First-principles data

Task: estimate the r²SCAN result for LaCo2Ga (R-3m).
Answer: mean Bader charge on lanthanum atoms 1.33 e, mean Bader charge on cobalt atoms -0.46 e and mean Bader charge on gallium atoms -0.41 e

Task: estimate the r2SCAN+rVV10 result for rhombohedral magnesium gallium selenide MgGa₂Se₄ (#166).
Answer: mean Bader charge on magnesium atoms 1.68 e, mean Bader charge on gallium atoms 1.08 e and mean Bader charge on selenium atoms -0.96 e